Q: What does HSE06 give for the sulfur vacancy (V$_{S}$) in orthorhombic Ag$_2$SnGeS$_4$ (Pmn2$_1$, no. 31) (at (0.2, 0.19, 0.59) on the 4b Wyckoff position) (remark: further charges may be stable)?
A: The transition level above valence band (+2/0) is 0.29 eV and the transition level below conduction band (+2/0) is 1.90 eV.

Task: estimate the HSE06 result for antisite calcium on the germanium sublattice (Ca$_{Ge}$) in tetragonal Ca$_4$GeP$_4$ (P4$_2$/nmc, no. 137).
Answer: transition level above valence band (+2/0) 0.34 eV, transition level below conduction band (+2/0) 0.46 eV, transition level above valence band (0/-2) 0.52 eV and transition level below conduction band (0/-2) 0.28 eV

Q: What does DD-RSH-CAM give for a substitutional tin impurity at the arsenic site (Sn$_{As}$) in zinc-blende InAs (remark: further charges may be stable)?
A: The transition level above valence band (+1/0) is 0.07 eV and the transition level below conduction band (+1/0) is 0.40 eV.

Task: estimate the r2SCAN with HSE06 band edges result for interstitial Cd in Cd3ZnS4 (P-43m) (remark: further charges may be stable).
Answer: transition level above valence band (+2/+1) 2.21 eV, transition level below conduction band (+2/+1) 0.12 eV, transition level above valence band (+1/0) 2.30 eV and transition level below conduction band (+1/0) 0.03 eV